DFT results

[LAK + Boltzmann transport with a constant mean free path] SnCu2Li (P63/mmc, No. 194), crystal structure from r2SCAN (remark: the same calculation in r2SCAN missed its lab check): effective carrier density derived from the magnitude of the averaged Hall coefficient at 295 K = 2.50 ×10²² cm⁻³, μH/λ at 295 K (mean free path λ in nm) = 1.86 cm2/V·s